[TM] ScAl5N6 (space group P3m1, no. 156): electron band mass = 1.09 m_0
[PBEsol+DMFT] Ti2Ir2BiSb (space group P-4m2, no. 115): calculated band gap = 0.8 eV